Simulation summary

r²SCAN + transition-state theory with r²SCAN vibrations run on tungsten silicide (WSi2) [I4/mmm, #139], 0.2 at.% excess Si (remark: this method missed its lab check on diffusion in compounds; may not be converged with the cell's size; a lower path may exist) finished: Arrhenius activation energy of the basal-plane mass-transport diffusion coefficient of Si (not the tracer coefficient) at 300 °C = 3.69 eV, log10 of the mass-transport (not tracer) diffusion coefficient of Si in cm²/s at 100 °C in the basal plane = -49.6, log10 of the mass-transport (not tracer) diffusion coefficient of Si in cm²/s at 300 °C in the basal plane = -32.2, log10 of the mass-transport (not tracer) diffusion coefficient of Si in cm²/s at 400 °C in the basal plane = -27.3, D0 of Si for net transport (not tracer), ⟂ c = 2 cm²/s, Va of basal-plane D_Si (net-transport diffusivity, not tracer) = 1.29 atomic volumes